[r²SCAN+rVV10] monoclinic RbSbSe2 (space group C2/c, monoclinic): V/N = 35.4 Å3/atom
[r2SCAN meta-GGA] triclinic Hf7Re(P2O7)8 (space group P1, triclinic): V/N = 14.5 Å3/atom
[PBE0] ilmenite-type zinc metagermanate (space group R-3, rhombohedral): V/N = 9.9 Å3/atom
[r2SCAN meta-GGA] orthorhombic Mn2RhPb3 (space group Cmmm, orthorhombic): V/N = 22.2 Å3/atom
[r2SCAN meta-GGA] tetragonal KSrBi2 (space group P4/mmm, tetragonal): V/N = 38.4 Å3/atom
[r²SCAN+U] cubic perovskite cesium manganese fluoride: V/N = 16.3 Å3/atom
[r2SCAN meta-GGA] MgNi7S16 (space group R-3): V/N = 15.8 Å3/atom
[r2SCAN meta-GGA] rhombohedral HfTaC2 (space group R-3m, rhombohedral): V/N = 11.7 Å3/atom